Simulation summary

r2SCAN0 gives ordered AgBSe0.5Te1.5 (space group #5) (+3% biaxial strain in the (001) plane, other dimensions held) a theoretical direct gap Eg,dir of 2.674 eV.

r2SCANh predicts that Ga2Mg3O6 (space group #160) (-1.6% biaxial strain in the (0001) plane) has a theoretical direct gap Eg,dir of 4.415 eV.

LC-ωPBE predicts that ordered Mg0.75Zn0.25O (space group #25) has a theoretical direct gap Eg,dir of 9.938 eV.

r²SCAN gives AtLi (space group #216) a theoretical direct gap Eg,dir of 3.795 eV.